Cu2FeSnTe4 in I-42m was studied in r2SCAN, where its mass density equals 5.92 g/cc, its E_hull (compound itself excluded from the hull) equals 38 meV/atom and its cohesive energy per atom equals 3.24 eV/atom.